Crystal & Space group & Functional & Inversion energy by G0W0 (negative if inverted) [eV] & Margin of the class by G0W0 [eV] \\
\hline
Bi2Te3 & C2/m & G₀W₀@HSE06 with spin-orbit coupling & 0.27 & 0.27 \\
Hg3CdTe4 & P-43m & G₀W₀@HSE06 with spin-orbit coupling & 0.16 & 0.16 \\
zinc-blende HgSe & F-43m & G₀W₀@HSE06 with spin-orbit coupling & -0.34 & 0.33 \\
MgGa2As2S4 & R-3m & G₀W₀@HSE06 with spin-orbit coupling & 2.14 & 2.14 \\